Calculations on SrMn2P2 in P-3m1, No. 164 with MS0 yield a largest spin moment on one atom of 3.099 μB.
With PBEsol, we obtain for Ga4AlAs5 in I-4 (remark: without LO-TO splitting) a top optical phonon of 345 cm-1.
Calculations on Ge2BiInSe5 in Cm, No. 8 with PBEsol yield a mean distance from the In site to its 6 nearest neighbours of 2.788 Å.
With LDA, we obtain for AgZnScSe3 in Cm (remark: doubtful) a hole mass (harmonic mean over directions) of 0.825 m_e.
With WC, we obtain for YScW10 in C2/m (remark: doubtful: it includes the strain energy of another functional's geometry) an energy of mixing from ScW5 and YW5 in the Cmmm structure of 3.966 meV/atom.
With HSE06+D3(BJ), we obtain for Sc2GeTe4 in R-3m a density of states within about 0.2 eV of the Fermi level of 0.521 states/eV per atom.
Calculations on TaMnCoAl in F-43m, No. 216 (at p = 1.5 GPa) with r²SCAN0 yield a calculated smallest direct gap of 2.568 eV.
Calculations on Rb4CsH5 in R-3m, No. 166 with optB88-vdW yield a lowest optical phonon at the zone centre (negative if imaginary) of 27.40 cm⁻¹.
As measured, Sb2O5 (phase not stated) has a band gap of 3.0 eV (anodic passive film on the metal). With r2SCAN, we obtain for Sb2O5 (antimony pentoxide) in Fdd2, No. 43 (under biaxial strain of +1% in the (001) plane) a calculated band gap of 1.64 eV.
With r2SCAN, we obtain for Mg4Sc4CoNi in Cmmm an energy of formation of -0.22 eV/atom.
Calculations on RhIr2Mg3 in P4/mmm, No. 123 with rVV10 yield an energy of formation of -0.38 eV/atom.
With HSE06, we obtain for Fr2NaAlF6 in Fm-3m, No. 225 an energy of formation of -3.21 eV/atom.
Calculations on ScGa2AlN4 in P-42m, No. 111 (under biaxial strain of -2.4% in the (100) plane, other dimensions fixed) with HSE06 yield a calculated band gap of 4.12 eV.
Calculations on Ta4Nb in R-3m, No. 166 with MACE-MPA-0 (machine-learned potential) yield a lowest optical phonon at the zone centre (negative if imaginary) of 93.75 cm⁻¹.
With MACE-MPA-0 (machine-learned potential), we obtain for KLa2FeO6 in R-3, No. 148 a volume of 15.0 Å³/atom.
Calculations on SrPt3Si2 in P6/mmm, No. 191 (in the unit cell of SrPt3Ga2) with optB88-vdW yield a density of states within about 0.2 eV of the Fermi level of 0.636 states/eV per atom.